DFT results

Q: What does WC give for IrAlO₄ (Cmmm)?
A: The formation enthalpy is -1.72 eV/atom.

Q: What does r2SCAN+rVV10 give for MgBiSbF₁₂ (P1)?
A: The formation enthalpy is -2.60 eV/atom.

Task: estimate the SevenNet-l3i5 (machine-learned potential) result for CaLa2SnO (P4/mmm) (remark: without LO-TO splitting).
Answer: top zone-centre optical mode 257 cm-1

Q: What does SCAN give for Ba₂AgN (R3m)?
A: The mean atomic volume is 28.7 Å^3/atom.

Task: estimate the EAM (force field) result for L12 Pd₃Ag (under biaxial strain of -0.75% in the (001) plane).
Answer: energy relative to the unstrained structure 0.691 meV atom⁻¹ and average of the two in-plane principal stresses (tension taken as positive) -0.995 GPa

Q: What does r2SCAN+rVV10 give for PbMg₂CdTeSSe₂ (P1) (remark: doubtful: it includes the strain energy of another functional's geometry)?
A: The formation energy referenced to the Cm phases of PbCd₃TeSSe₂ and PbMg₃TeSSe₂ is 0.945 meV atom⁻¹.

Task: estimate the DFT (r2SCAN) result for ZrNiSi₄ (R-3m).
Answer: mean atomic volume 15.6 Å^3/atom

Task: estimate the DFT (PBEsol) result for Ga₄PAs₂Sb (Pmm2).
Answer: formation enthalpy -0.26 eV/atom

Q: What does DFT (PBEsol) give for BaAl₂AgSi (I4mm)?
A: The product of resistivity and electron mean free path in the ab plane is 18.75 10⁻¹⁶ Ω m², the ρ × λ parallel to the c axis is 113.9 10⁻¹⁶ Ω m², the Poisson's ratio (Voigt–Reuss–Hill average) is 0.252, the polycrystalline P-wave velocity is 4.878 km s⁻¹, the transverse wave speed cT in a polycrystalline solid is 2.808 km s⁻¹ and the Debye temperature (elastic) is 334.0 K.

Q: What does hybrid DFT (HSE06) give for ordered MgAs₀.₅P₁.₅ (C2)?
A: The computed band gap Eg is 1.82 eV.

Q: What does HSE06+D3(BJ) give for BiOI (C2/m)?
A: The lowest zone-centre optic mode frequency (negative when imaginary) is 42.90 cm-1.

Q: What does rev-vdW-DF2 give for HfZrPtSe₆ (P3m1)?
A: The lowest zone-centre optic mode frequency (negative when imaginary) is 22.99 cm-1.